Task: estimate the RPBE on r2SCAN geometries result for Au on Ti's site in amorphous Ti38B25N37 (mean over sites) (remark: not checked against measurements; a learned potential made the glass; some hops differ from the host atom's; only 2 sites gave a value; sites were chosen for an easy hop of the host's atom).
Answer: ΔEa vs Ti self-diffusion, vacancy hop (barrier difference − binding) -0.24 eV